Computed values

Task: estimate the HSE06 hybrid DFT result for AgCu4Sr in R3m.
Answer: formation energy per atom 0.03 eV per atom

Q: What does DFT (PBEsol) give for Hg3BeS4 in I-42m?
A: The formation energy per atom is -0.40 eV per atom.